LAK on r2SCAN geometries predicts that an O atom (bonded to 1 In, 1 Ga and 2 Zn; 3.46 Å from the defect) at interstitial H (charge -1; as H on metal; nearest metals Zn at 1.8 Å, Ga at 1.8 Å, In at 2.1 Å, In at 2.7 Å and Zn at 3.1 Å) in a-InGaZnO4 (remark: such values missed their lab check; a learned potential made the glass; usually not the lowest form at this charge) has an electric quadrupole coupling constant C_Q of the O-17 nucleus of -1.53 MHz.
r2SCAN ΔSCF on r2SCAN+rVV10 geometries predicts that a surface Zr atom (bonded to 6 O, and to N of the adsorbate; 1.0 Å below the adsorbate-free surface's top heavy atom; one of 3 alike) beside the adsorbed product of the step Hf(NEtMe)4 → Hf(NEtMe)3* + NEtMe* on bare m-ZrO2(-111) surface (coverage = 0.75/nm2) (remark: its lab check passed, but had no case like this; its calibration, in a metal, may not carry over; the product may have lower forms; less sure for a transition metal in a compound) has a Zr 3d5/2 core ionization energy (relative to the vacuum level of the surface with no adsorbate, calibrated using one experimental peak) of 186.65 eV.
ωB97X-D3(BJ) predicts that the gas-phase reaction Hf(N(CH3)2)4 + Si(OH)(NH2)3 → Hf(OSi(NH2)3)(N(CH3)2)3 + HN(CH3)2 (second reactant: a molecular model of a silanol on nitride; surface modeled: silicon nitride) has a H-N distance (new bond, second product) of 1.01 Å and a H–N Mayer bond order in the second product (new bond) of 0.98.
r²SCAN predicts that Na_{Hf} in baddeleyite-type HfO2 (total magnetic moment 3 μB for q = +2 and 2 μB for q = +1) (remark: the spin is unsure; the same atoms are lower as another defect; one charge would lose its carrier to a band; from an extrapolated curve; such values missed their lab check) has a lattice relaxation energy in charge state +2, starting from the relaxed structure of charge state +1 of 0.63 eV and an electron–phonon coupling strength (Huang–Rhys factor) in charge state +2, from the geometry of charge state +1 of 20.
rev-vdW-DF2 gives the reaction HCl* → Cl* + H* on Rh(111) precovered with 6.0 I per nm² (1.01 nm² cell) (remark: this method missed its lab check on clean surfaces' barriers; any barrier to entering the layer is left out) a TS energy vs. gas-phase reactant of -0.26 eV.
RPBE predicts that Pd_6 on NH-terminated TiN(111), NH filling every site of the next N layer (lowest-lying isomer found, unreacted with the support) (remark: the same calculation in r2SCAN+rVV10 missed its lab check; the program warned about an electronic state; a cluster changed between flat and heaped in this method; an idealized termination; the flat form isn't level) has a −E_form per atom of the adsorbed cluster, relative to isolated adatoms (positive = stable) of 1.18 eV, an energy to remove one atom from the cluster as an isolated adatom of 1.71 eV, a cohesive energy per atom of the adsorbed cluster, including its bonding to the surface, vs. free atoms (positive = bound) of 1.71 eV, a binding energy relative to separate adsorbed clusters of 4 and 2 atoms (positive if bound) of 2.24 eV and a binding energy relative to separate adsorbed clusters of 3 and 3 atoms (positive if bound) of 2.23 eV.
harmonic transition-state theory on optB88-vdW//rev-vdW-DF2 gives the reaction COH* → OH* + C* on Al/Ni-terminated NiAl(110) (remark: the same calculation in rev-vdW-DF2 missed its lab check on barriers) a log10(k_f/s⁻¹) at 200 °C of 10.0, a log10(k_f/s⁻¹) at 300 °C of 10.4, a log10(k_f/s⁻¹) at 400 °C of 10.7 and a log10 of the reverse rate constant in s⁻¹ at 300 °C, per site at unit coverages of 1.2.
r²SCAN predicts that tetragonal (P42/nmc) ZrO2 with Al on 6.25% of the cation sites and V on 6.25% of the cation sites (stress-free, one quasi-random Zr28Al2V2O64 cell) (remark: not checked against measurements; the tetragonal cell is distorted, and is tetragonal only on average) has a calculated electronic band gap (counting any defect levels) of 2.86 eV.
r2SCAN+rVV10 predicts that Gd(Hf) substitutional point defect at the 180° domain wall with (100) wall plane in FE orthorhombic Pca2_1 HfO2 (same tetragonal distortion in both domains, no polar-layer offset, q = -1, defect at nonpolar parent coordinates (0, 0, 0), 51 Å² of DW per defect) has a shortest Gd bond length at the most stable site at the domain wall of 2.18 Å, a QTAIM (Bader) net charge of Gd at its lowest-energy position at the domain wall of 2.21 e, a shortest bond length of Gd in the energetically favored domain of 2.16 Å and a q_Bader(Gd) in the preferred domain of 2.20 e.
RPBE-D3//r2SCAN+rVV10 gives benzene adsorbed on dried amorphous SiO2, with strained, exposed Si and 1.4 free OH per nm² (molecularly adsorbed at 0.69 per nm²) (remark: the same calculation in r2SCAN+rVV10 missed its lab check; one small patch, and a learned potential made the glass; the surface is metastable, as it has a lower form) an adsorption energy, defined as E(adsorbate/surface) − E(surface) − E(free adsorbate) of -0.68 eV.
B2GP-PLYP-D3(BJ)//ωB97X-D3(BJ) gives the gas-phase dissociative ionization e⁻ + SeS2 → SeS + S⁺ + 2 e⁻ (remark: not checked against measurements) a minimum energy thermochemically required for the reaction at 0 K of 12.33 eV.
ωB97X-D3(BJ) predicts that the transition state for the gas-phase silylation reaction BCl3 + Si2H6 → BCl2SiH3 + SiH3Cl (on the singlet surface) has a modulus of the imaginary frequency ω‡ of 139 1/cm, a d(Cl–Si) of the additional bond between the reactants of 2.58 Å, a MBO of the extra Cl–Si bond between the two reactants of 0.32, a d(B–Si) of the additional bond between the reactants of 2.36 Å, a MBO of the extra B–Si bond between the two reactants of 0.26 and a Σq_Hirshfeld (atoms of reactant 1) of -0.15 e.